DFT results

Mg5Hf (P4/mmm) was studied in r2SCAN, where its colour CIELAB (L*) equals 92, its colour CIELAB (a*) equals -1, its colour CIELAB (b*) equals 0.00 and its colour CIELAB (C*) equals 1.
Within r2SCAN, L12 LuPd3 is found to have a colour CIELAB (L*) of 74, a colour CIELAB (a*) of -3, a colour CIELAB (b*) of -9 and a colour CIELAB (C*) of 10.